{"formula": "Sr2LaTaAs4", "sg": "C2/m", "xc": "optB86b-vdW", "mean density of states in a window of roughly ±0.2 eV centred on E_F [states/eV per atom]": 0.208}
{"formula": "SnReSTe3", "sg": "P3m1", "case": "under 2 GPa pressure", "xc": "PBE+D3(BJ)", "mean density of states in a window of roughly ±0.2 eV centred on E_F [states/eV per atom]": 0.527}
{"formula": "MnFePtNi", "sg": "Pmmm", "case": "+2.4% uniaxial strain along [100], other dimensions held", "xc": "r2SCAN", "mean density of states in a window of roughly ±0.2 eV centred on E_F [states/eV per atom]": 0.507, "mean Fermi velocity ⟨v_F⟩ [10⁵ m/s]": 4.850, "spin polarization around the Fermi energy [%]": -41.22, "maximum spin magnetic moment on a single atom [μ_B]": 3.866}
{"formula": "Mg2Co3Fe3C2", "sg": "P-4m2", "xc": "r2SCAN", "mean density of states in a window of roughly ±0.2 eV centred on E_F [states/eV per atom]": 0.613, "spin polarization around the Fermi energy [%]": -50.41, "maximum spin magnetic moment on a single atom [μ_B]": 2.418}
{"formula": "SnGe3", "sg": "R3m", "case": "+2% uniaxial strain along [0001]", "xc": "PBEsol", "mean density of states in a window of roughly ±0.2 eV centred on E_F [states/eV per atom]": 0.075, "E_strain [meV per atom]": 3.353, "longitudinal stress in uniaxial tension (+) or compression (−) [GPa]": 2.142}
{"formula": "ZrMoS4", "case": "sheet, +1% biaxial strain in its plane", "xc": "RPBE", "mean density of states in a window of roughly ±0.2 eV centred on E_F [states/eV per atom]": 0.589}
{"formula": "B1 YBi", "xc": "r2SCAN", "mean density of states in a window of roughly ±0.2 eV centred on E_F [states/eV per atom]": 0.116}
{"formula": "LiRhIn2", "sg": "Fm-3m", "xc": "PBEsol", "mean density of states in a window of roughly ±0.2 eV centred on E_F [states/eV per atom]": 0.365, "mean Fermi velocity ⟨v_F⟩ [10⁵ m/s]": 9.097}
{"formula": "CsCo2As2", "sg": "I4/mmm", "xc": "AM05", "mean density of states in a window of roughly ±0.2 eV centred on E_F [states/eV per atom]": 0.530}
{"formula": "AuAlTe2", "sg": "P3m1", "case": "(0001) in-plane biaxial strain of -2.4%", "xc": "PBEsol", "mean density of states in a window of roughly ±0.2 eV centred on E_F [states/eV per atom]": 0.290, "mean Fermi velocity ⟨v_F⟩ [10⁵ m/s]": 3.380, "E_strain [meV per atom]": 8.237, "avg. in-plane stress (+ = tension) [GPa]": -1.779}
{"formula": "ReAsF", "sg": "P-6m2", "xc": "r²SCAN+rVV10", "mean density of states in a window of roughly ±0.2 eV centred on E_F [states/eV per atom]": 0.700}
{"formula": "Ba2Ag2PSb", "sg": "P-6m2", "case": "using the Ba2Ag2PAs cell parameters", "xc": "optB88-vdW", "remark": "doubtful", "mean density of states in a window of roughly ±0.2 eV centred on E_F [states/eV per atom]": 0.108}